DFT results

We ran PBE on CdMn3Se4 (space group P3m1, #156) (remark: doubtful: the gap is so narrow that the bands may be inverted) and found that its mean electron mass is 0.05 electron masses.
When ordered W0.25Mo0.75Te2 (space group Imm2, #44) is calculated with optB88-vdW (remark: doubtful), the mean electron mass is 0.51 electron masses.